At the SevenNet-0+D3(BJ) (machine-learned potential) level, BaAs₂O₆ (space group C2/c, no. 15) (uniaxial strain ε = -0.75% along [001]) shows an energy relative to the unstrained cell of 0.282 meV/atom and a uniaxial stress, positive in tension of -0.834 GPa.

According to DFT (PBEsol), In₅AlP₅Sb (space group Pmm2, no. 25) (uniaxial strain ε = -1% along [100]) has an energy relative to the unstrained cell of 0.714 meV/atom and a uniaxial stress, positive in tension of -0.877 GPa.